First-principles data

Calculations on tetragonal BaAg2PbSi in I4mm, No. 107 with LDA yield a mean density of states in a window of roughly ±0.2 eV centred on E_F of 0.374 states/eV per atom.
Calculations on trigonal KMoOsO6 in P-31c, No. 163 with PBEsol yield a mean density of states in a window of roughly ±0.4 eV centred on E_F of 0.498 states/eV per atom, a spin polarisation near the Fermi level of 3.05 % and a largest atomic spin magnetic moment of 0.857 Bohr magnetons.